Calculated properties

When PbCdSe2 [R3m] (at 2 GPa) is calculated with GGA-PBEsol, the unit-cell edge length a is 4.246 Å, the cell parameter along the c axis is 24.08 Å, the ρ is 6.328 g cm⁻³, the average nearest-neighbor distance is 2.670 Å, the distance from selenium to the closest atom in its first coordination shell is 2.597 Å and the largest Se–ligand distance in the first coordination shell is 2.835 Å. When rhombohedral SnGeSTe [No. 160] (-2.4% biaxial strain in the (0001) plane) is calculated with GGA-PBEsol, the unit-cell edge length a is 4.013 Å, the cell parameter along the c axis is 21.10 Å, the ρ is 5.941 g cm⁻³, the average nearest-neighbor distance is 2.758 Å, the distance from tin to the closest atom in its first coordination shell is 2.716 Å and the largest Sn–ligand distance in the first coordination shell is 2.716 Å. When rhombohedral Al4HfZrC5 [No. 160] (+0.75% biaxial strain in the (0001) plane) is calculated with r²SCAN, the unit-cell edge length a is 3.353 Å, the cell parameter along the c axis is 40.77 Å, the ρ is 5.495 g cm⁻³, the average nearest-neighbor distance is 2.089 Å, the distance from hafnium to the closest atom in its first coordination shell is 2.339 Å and the largest Hf–ligand distance in the first coordination shell is 2.367 Å. We ran PBE+D3(BJ) on hexagonal MoWS4 [No. 187] (at 1 GPa) and found that its unit-cell edge length a is 3.142 Å, its cell parameter along the c axis is 11.95 Å, its ρ is 6.635 g cm⁻³, its average nearest-neighbor distance is 2.400 Å and its average distance from the W site to its 6 nearest neighbors is 2.404 Å. We ran GGA-PBE on monoclinic HfRu2IrO8 [No. 12] (-1.2% uniaxial strain along [100]) and found that its unit-cell edge length a is 9.163 Å, its lattice parameter b is 6.295 Å, its cell parameter along the c axis is 4.693 Å, its ρ is 8.599 g cm⁻³, its average nearest-neighbor distance is 1.985 Å and its distance from iridium to the closest atom in its first coordination shell is 2.006 Å. We ran PBE+U on orthorhombic KFeVF6 [No. 74] and found that its unit-cell edge length a is 7.235 Å, its lattice parameter b is 7.653 Å and its cell parameter along the c axis is 10.65 Å. When trigonal AuBSe2 [No. 156] (-1.5% biaxial strain in the (0001) plane) is calculated with PBE+D3(BJ), the unit-cell edge length a is 3.015 Å, the cell parameter along the c axis is 9.415 Å, the ρ is 8.192 g cm⁻³, the average nearest-neighbor distance is 2.246 Å, the distance from boron to the closest atom in its first coordination shell is 1.981 Å and the largest B–ligand distance in the first coordination shell is 2.007 Å. We ran GGA-PBE on rhombohedral Ba2LaTaO6 [No. 148] and found that its unit-cell edge length a is 6.200 Å, its cell parameter along the c axis is 14.93 Å, its ρ is 6.921 g cm⁻³, its average nearest-neighbor distance is 2.203 Å, its distance from oxygen to the closest atom in its first coordination shell is 2.022 Å and its largest O–ligand distance in the first coordination shell is 2.022 Å. When hexagonal WVS2Se2 [No. 187] (+1% uniaxial strain along [1-100]) is calculated with PBE+D3(BJ), the unit-cell edge length a is 3.239 Å, the cell parameter along the c axis is 12.08 Å, the ρ is 6.952 g cm⁻³, the average nearest-neighbor distance is 2.443 Å, the distance from sulfur to the closest atom in its first coordination shell is 2.362 Å and the largest S–ligand distance in the first coordination shell is 2.370 Å. When hexagonal MoReSe4 [No. 187] is calculated with PBE+D3(BJ), the unit-cell edge length a is 3.266 Å, the cell parameter along the c axis is 12.63 Å, the ρ is 8.513 g cm⁻³ and the average nearest-neighbor distance is 2.527 Å. We ran GGA-PBEsol on purple plague (AuAl2) (at 3 GPa) and found that its unit-cell edge length a is 5.952 Å, its ρ is 7.904 g cm⁻³, its average nearest-neighbor distance is 2.577 Å, its distance from gold to the closest atom in its first coordination shell is 2.577 Å, its largest Au–ligand distance in the first coordination shell is 2.577 Å and its relative volume change is -2.441 %. As measured, AuAl2 (fcc, Fm-3m) at ambient pressure has a density of 7.71 g/cm³ (X-ray density from lattice constant). As measured, AuAl2 (fluorite, Fm-3m) at ambient pressure has a = 6 Å (298 K). We ran GGA-PBEsol on tetragonal AgCuGa2Se4 [No. 82] (+1% biaxial strain in the (001) plane) and found that its unit-cell edge length a is 5.797 Å, its cell parameter along the c axis is 11.05 Å, its ρ is 5.604 g cm⁻³, its average nearest-neighbor distance is 2.443 Å, its distance from gallium to the closest atom in its first coordination shell is 2.440 Å and its largest Ga–ligand distance in the first coordination shell is 2.456 Å. We ran GGA-PBE on tetragonal Pt6ZnSn [No. 123] (+2.4% uniaxial strain along [001]) and found that its unit-cell edge length a is 5.600 Å, its cell parameter along the c axis is 4.093 Å, its ρ is 17.52 g cm⁻³, its average nearest-neighbor distance is 2.775 Å, its distance from tin to the closest atom in its first coordination shell is 2.800 Å and its largest Sn–ligand distance in the first coordination shell is 2.872 Å. When monoclinic In3AlN4 [No. 7] (+1% biaxial strain in the (001) plane) is calculated with r²SCAN, the unit-cell edge length a is 5.609 Å, the lattice parameter b is 6.960 Å, the cell parameter along the c axis is 5.866 Å, the ρ is 6.199 g cm⁻³, the average nearest-neighbor distance is 2.027 Å and the distance from indium to the closest atom in its first coordination shell is 2.127 Å. When rhombohedral V2Mo2O11 [No. 166] (-0.5% uniaxial strain along [0001]) is calculated with PBE+D3(BJ), the unit-cell edge length a is 5.432 Å, the cell parameter along the c axis is 24.72 Å, the ρ is 3.705 g cm⁻³, the average nearest-neighbor distance is 1.774 Å, the distance from vanadium to the closest atom in its first coordination shell is 1.805 Å and the largest V–ligand distance in the first coordination shell is 1.928 Å. When Pb2ZrTiO6 [Pmm2] (+4.5% biaxial strain in the (001) plane) is calculated with GGA-PBEsol, the unit-cell edge length a is 4.192 Å, the lattice parameter b is 8.298 Å, the cell parameter along the c axis is 3.981 Å and the ρ is 7.788 g cm⁻³. We ran GGA-PBEsol on Ti2InC MAX phase (+0.75% biaxial strain in the (11-20) plane) and found that its unit-cell edge length a is 3.123 Å, its cell parameter along the c axis is 14.13 Å, its ρ is 6.223 g cm⁻³, its average nearest-neighbor distance is 2.336 Å, its distance from carbon to the closest atom in its first coordination shell is 2.108 Å and its largest C–ligand distance in the first coordination shell is 2.119 Å. Experiment gives unstrained Ti2InC (MAX phase, P63/mmc) a = 3.13, c = 14.06 Å. Experiment gives unstrained Ti2InC (P63/mmc) a density of 6.2 g/cm³ (theoretical density from lattice parameters). We ran GGA-PBEsol on trigonal YSc3Ga2N6 [No. 156] and found that its unit-cell edge length a is 3.164 Å, its cell parameter along the c axis is 15.34 Å, its ρ is 5.584 g cm⁻³ and its average nearest-neighbor distance is 2.215 Å. We ran PBE+D3(BJ) on Ga4TeSeS2 [P3m1] (-3.6% biaxial strain in the (0001) plane) and found that its unit-cell edge length a is 3.641 Å, its cell parameter along the c axis is 16.09 Å, its ρ is 4.941 g cm⁻³, its average nearest-neighbor distance is 2.421 Å, its distance from sulfur to the closest atom in its first coordination shell is 2.363 Å and its largest S–ligand distance in the first coordination shell is 2.366 Å. We ran GGA-PBEsol on Ni2CuSn [R3m] (-2% biaxial strain in the (0001) plane) and found that its unit-cell edge length a is 4.078 Å, its cell parameter along the c axis is 20.96 Å, its ρ is 9.892 g cm⁻³, its average nearest-neighbor distance is 2.502 Å, its distance from nickel to the closest atom in its first coordination shell is 2.485 Å and its largest Ni–ligand distance in the first coordination shell is 2.965 Å. We ran PBE+U on monoclinic AgNiCrF6 [No. 15] and found that its unit-cell edge length a is 10.28 Å, its lattice parameter b is 10.50 Å, its cell parameter along the c axis is 7.225 Å and its conventional unit cell angle β is 134.6 °. We ran PBE+D3(BJ) on trigonal Zn2Ga2S5 [No. 164] and found that its unit-cell edge length a is 3.543 Å, its cell parameter along the c axis is 14.39 Å, its ρ is 4.569 g cm⁻³ and its average nearest-neighbor distance is 2.435 Å. When trigonal In2Ga2SSe3 [No. 156] is calculated with PBE+D3(BJ), the unit-cell edge length a is 3.852 Å, the cell parameter along the c axis is 16.17 Å, the ρ is 5.100 g cm⁻³, the average nearest-neighbor distance is 2.542 Å, the distance from indium to the closest atom in its first coordination shell is 2.619 Å and the largest In–ligand distance in the first coordination shell is 2.625 Å. When trigonal NbTiAlC [No. 164] is calculated with GGA-PBEsol, the unit-cell edge length a is 3.062 Å, the cell parameter along the c axis is 13.77 Å, the ρ is 5.340 g cm⁻³ and the average nearest-neighbor distance is 2.313 Å.